compound, symmetry, system, method, remark, isotropic ²⁹Si hyperfine coupling a [MHz], axial ²⁹Si hyperfine coupling b (A∥ = a + 2b) [MHz]
4H-carborundum, No. 186, "defect pair of vanadium at the Si position and S at the C position, 4H polytype, charge 0, spin 3/2, on the quasi-cubic site of C and the quasi-cubic site of Si, about Cs symmetry, nucleus: Si with 4 C at 1.81 to 1.91 Å, 3.2 Å from the atom with the most spin, mean of 2 alike", HSE06 hybrid DFT, the isotropic part lacks core polarization, -19.5, -0.58
hafnon (hafnium orthosilicate), -, "point defect Ti_Hf, charge -2, spin 1, about Cs symmetry, nucleus: Si with 4 O at 1.60 to 1.64 Å, 3.66 Å from the atom with the most spin, mean of 2 alike", HSE06 hybrid DFT, the isotropic part lacks core polarization, -1.91, 0.27
diamond cubic elemental silicon, No. 227, "Na_i-Zn_Si associate, charge 0, spin 1/2, about Cs symmetry, nucleus: Si with 4 Si at 2.35 to 2.36 Å, 3.75 Å from the atom with the most spin, mean of 2 alike", PBEsol on HSE06 geometries, probably depends on the cell's size; the isotropic part lacks core polarization, -11.1, -4.10
zinc-blende Si0.5Ge0.5, No. 216, "V_Si-Ga_Si associate, an ordered alloy, charge 0, spin 1/2, about C1 symmetry, nucleus: Si with 4 Ge at 2.38 to 2.40 Å, 2.4 Å from the atom with the most spin", r²SCAN on HSE06 geometries, the isotropic part lacks core polarization, -11.0, -4.07